Within r²SCAN, Tl2CrF6 (P-3m1) is found to have a volume of 15.4 Å³/atom.
A (11-20) thin film of barium hexafluoronickelate(IV) (around 11 angstroms thick, outermost fluorine swapped out for chlorine) was studied in PBEsol, where its work function φ equals 5.91 eV.
a (110)-oriented monoclinic AlAuS2 surface (P2/c, monoclinic) (6.3 Å slab) was studied in LDA, where its electron affinity (EA) equals 4.34 eV.
A (10-10) thin film of CoFe3Ta2 (thickness: approx. 12 Å, indexing: ordered cell, substitution: Mo for outermost Fe) was studied in HSE06 (remark: doubtful: the cells may be in different spin or electronic states, so their differences needn't come from the stated change), where its net magnetic moment μ equals 1.39 μ_B/atom.
a (010)-oriented monoclinic Sc6Te3SeS2 surface (C2/m, monoclinic) (11.6 Å slab) was studied in r²SCAN, where its surface energy σ equals 0.99 J/m2.
monoclinic PdCo5V4 (Cm, monoclinic) was studied in PET-OMat-S (machine-learned potential), where its volume equals 12.0 Å³/atom.
a (001)-oriented monoclinic calcium metagermanate surface (C2/c, monoclinic) (10.7 Å slab) was studied in r²SCAN, where its valence band maximum below the vacuum level equals 6.02 eV.
Within optB88-vdW, Sn incorporated on the Ge sublattice in wurtz-stannite CdAg2GeS4 (1 out of 4) (remark: doubtful: it includes the strain energy of another functional's geometry) is found to have an energy of substitution of -0.01 eV.